First-principles data

| crystal | case | method | remark | charge-state transition level (+/−) under the CBM [eV] |
|---|---|---|---|---|
| nitrogen substituting for oxygen in amorphous InGaZnO₄ generated with a cooling rate of 3 K/ps | where the removed O had bonds to Ga (1.85 Å), Zn (1.96 Å) and In (2.16 and 2.38 Å) | HSE06 | a learned potential made the glass; not checked against measurements, and a related check on crystals missed; the RPA puts such levels lower in energy; one site in one model | 1.28 |